Computed values

r²SCAN+rVV10 predicts that the reaction SiH2Cl2 → SiH2Cl* + Cl* on bare Ge(100), with buckled dimers (p(2×2)) (1.28 nm² cell) has a length of the new Si-Ge bond in the product of 2.37 Å and a length of the new Cl-Ge bond in the product of 2.22 Å.
r²SCAN+rVV10 gives the reaction SiCl2(g) → SiCl2* (addition to dangling bonds; the Si atom bridges the two sites) at the two atoms of one dimer (bare Ge and bare Ge) on otherwise hydrogen-covered silicon (001)-(2×1) surface (2.36 nm² supercell) a length of the new Si-Ge bond in the product (shorter of two) of 2.34 Å and a length of the new Si-Ge bond in the product (longer of two) of 2.34 Å.